Computed values

Q: What does PBEsol give for a Sc4Ir2Pt(10-11) slab (R-3m) (7.7 Å film)?
A: The electronic density of states near the Fermi level (within about 0.2 eV) is 0.767 states/eV per atom.

Task: estimate the r2SCAN result for Mo2VO6 (P4_2/mnm).
Answer: lattice parameter along the a axis 4.740 Å and c lattice constant 8.495 Å

Task: estimate the HSE06 result for LiAg2VS3Se (Cm).
Answer: calculated energy gap 1.60 eV

Q: What does r²SCAN+D3(BJ) give for the (100) surface of VOF (P41212) (9.2 Å film)?
A: The E_vac − E_CBM is 5.07 eV.

Task: estimate the HSE06 result for a thin film exposing the (001) face of lead sesquioxide (about 9 Å thick, with Sn for the outermost Pb).
Answer: E_vac − E_CBM 4.38 eV

Q: What does SevenNet-0 (machine-learned potential) give for an YO2(0 1 0) slab (C2/m) (3.7 Å film)?
A: The surface energy σ is 1.03 J m-2.

Task: estimate the HSEsol result for a SnGeSeTe(11-20) slab (R3m) (6.3 Å film).
Answer: calculated energy gap 0.94 eV

Task: estimate the r²SCAN+D3(BJ) result for a Vac_{S}× center (site 6 of 7) in Mo4S7Te (Cm) (24-atom cell, from the pure elements).
Answer: E_form 3.20 eV

Task: estimate the PBEsol result for a Sn_{P} center (site 1 of 4) in Ga2PAs (Pm) (1 in 8).
Answer: substitution energy E_sub 1.75 eV

Task: estimate the vdW-DF2 result for I substituting for Br (site 2 of 2) in Cs2TaSBr5 (I4mm) (1 in 20) (remark: doubtful: it includes the strain energy of another functional's geometry).
Answer: substitution energy E_sub 0.62 eV

Q: What does vdW-DF2 give for Ga substituting for Si (site 3 of 5) in Ge2Si5C (P3m1) (1 in 20)?
A: The electronic density of states near the Fermi level (within about 0.4 eV) is 0.104 states/eV per atom.

Q: What does r2SCAN give for a neutral Co vacancy in CoZnSnO4 (Imma) (28-atom cell)?
A: The average outward breathing displacement of the defect's nearest neighbours is 0.148 Å and the maximum host-atom displacement is 0.192 Å.

Q: What does rMS-RPBEl give for FeCu4S4 (I-42m) (remark: doubtful: it includes the strain energy of another functional's geometry)?
A: The formation energy is -0.16 eV/atom.

Task: estimate the HSE06@PBE result for Bi2O2ClBr (P4mm).
Answer: calculated energy gap 3.26 eV

Q: What does PET-MAD-S 1.6 (machine-learned potential) give for a neutral Ga interstitial in In6GaSb7 (P1) (28-atom cell, from the pure elements)?
A: The E_form is 1.40 eV.

Task: estimate the HSE06 result for the (10-10) surface of Pd5Sn (R32) (4.2 Å film).
Answer: work function φ 4.64 eV